First-principles data

DFT-LDA predicts that Sn4Si4C3Ge5 [#1] has a density of states within about 0.4 eV of the Fermi energy of 0.102 states/eV per atom.